Simulation summary

PdPt3As8 (R-3, rhombohedral) by PET-OMAD-S (machine-learned potential) => ΔH_f -0.48 eV/atom
SbB3P2As2 (P3m1, trigonal), at the lattice parameters of AlB3P2As2 by LDA => calculated VBM–CBM gap 0.00 eV
CuYCl4 (I-4, tetragonal) by vdW-DF3-opt2 => ΔH_f -1.70 eV/atom
Cu2AgC3N3S3 (Cm, monoclinic) by r2SCAN-L => V/N 18.8 Å³/atom
CoNi3Ag2 (P2/m, monoclinic) by EAM (force field) => bulk modulus B_0 129 GPa
B19 VPt (Pmma) by LDA => electronic density of states near the Fermi level (within about 0.2 eV) 0.926 states/eV per atom, average band velocity magnitude at E_F 3.412 10⁵ m/s
Ca4PBr5 (C2/m, monoclinic) by r²SCAN => bulk modulus B_0 23 GPa
Be3HgS4 (Cmmm, orthorhombic) by HSE06 => ΔH_f -0.29 eV/atom
Cd3ZnS3Te (P3m1), -1.5% biaxial strain in the (0001) plane by r2SCAN+D4 (remark: doubtful: the gap is so narrow that the bands may be crossed or inverted) => calculated VBM–CBM gap 0.10 eV
Zn2CdHgS3Se (Pm, monoclinic), -1.2% equibiaxial strain in (001) by optB88-vdW => calculated E_g (direct) 0.468 eV
NaY2AgSe4 (P2/m, monoclinic), P = 1 GPa by r²SCAN => lattice constant a 7.078 Å, b-axis length 4.112 Å, unit-cell parameter c 7.113 Å, calculated density 5.326 g/cm3, average nearest-neighbour interatomic distance 2.874 Å, distance from silver to the closest atom in its first coordination shell 2.921 Å
Ba2Lu2Ag2SeS5 (Cm, monoclinic) by DD-RSH-CAM => calculated E_g (direct) 2.487 eV